Simulation summary

We ran HSE06 hybrid DFT on IrNi5Zn4 (101) in P4/mmm (10.4 Å film) and found that its calculated band gap is 0.00 eV.
When CsYIn2Br6 in R3 is calculated with r2SCAN meta-GGA, the lattice constant a is 8.254 Å and the lattice constant c is 20.98 Å.
We ran DFT (PBEsol) on ordered InP0.25As0.75 in Pmn2_1 and found that its calculated gap between filled and empty levels is 0.000 eV.
When Ga2AlPSb2 in P1 is calculated with HSE06 hybrid DFT, the calculated widest gap near the Fermi level is 0.925 eV and the calculated gap between filled and empty levels is 0.925 eV.
We ran r2SCAN+SOC on a neutral vacant Al site (Va_{Al}) (5-fold site) in ordered CaAu2In0.5Al1.5 in P-4m2 (30-atom cell, from the pure elements) (remark: doubtful: it includes the strain energy of another functional's geometry) and found that its formation energy is 1.53 eV.
We ran r2SCAN meta-GGA on Ir6CoNi in C2/m and found that its density of states within about 0.4 eV of the Fermi level is 0.934 states/eV per atom, its spin polarisation near the Fermi level is -14.90 % and its largest spin moment on one atom is 1.931 μB.
We ran HISS on the (10-10) surface of HfZr2 in P6/mmm (17.1 Å film) and found that its calculated band gap is 0.00 eV. In the lab, bulk HfZr2 (phase not stated) shows a band gap of 0 eV (a metal, no gap).
When Cl substituting for N in LaNiN in P42/mmc (1 in 8) is calculated with r2SCAN+rVV10, the density of states within about 0.4 eV of the Fermi level is 0.484 states/eV per atom.
We ran GAM on Cd substituting for Ta in TaCr2 in Fd-3m (1 in 8) and found that its substitution energy is 2.42 eV.
We ran r2SCAN meta-GGA on Sr5Si4 in C2/m and found that its lattice constant a is 11.31 Å, its lattice constant b is 4.847 Å, its lattice constant c is 10.44 Å, its density is 3.442 g/cm³, its mean distance to the nearest neighbour is 2.912 Å and its β of the conventional cell is 111.8 °.
We ran DFT-LDA on a sheet of GeSeTe in Pmm2 (2 layers) and found that its cleavage energy is 0.35 J/m².
When neutral antisite Si on the Sn sublattice (Si_{Sn}) (site 4 of 5) in ordered Sn0.5Ge0.4Si0.1 in Cm (30-atom cell, from the pure elements) is calculated with DFT (PBEsol), the formation energy is 0.29 eV.
When Zr8Cu2GaPd in P422 is calculated with WC (remark: doubtful: it includes the strain energy of another functional's geometry), the energy of mixing from Zr4CuGa and Zr4CuPd in the I422 structure is 16.40 meV/atom.
We ran HSEsol on neutral interstitial C (C_{i}) in Ti3AuH3 in Pm-3n (28-atom cell) and found that its density of states within about 0.4 eV of the Fermi level is 0.290 states/eV per atom.
We ran PET-OMAD-S (machine-learned potential) on MgZr3Pt2PdAl2 (110) in Amm2 (5.2 Å film) and found that its surface energy is 1.86 J/m².
When neutral antisite Cs on the K sublattice (Cs_{K}) in ordered Cs0.5K0.5MgSb in P4mm (24-atom cell) is calculated with HSE06 hybrid DFT, the calculated widest gap near the Fermi level is 1.535 eV and the calculated gap between filled and empty levels is 1.535 eV.